Simulation summary

Q: What does LDA give for BiPb2NbO6 (Pmm2, no. 25)?
A: The calculated VBM–CBM gap is 1.5 eV.

Task: estimate the r2SCAN result for CuBiTe2 (R-3m, no. 166) (external pressure of 3 GPa).
Answer: calculated VBM–CBM gap 0.0 eV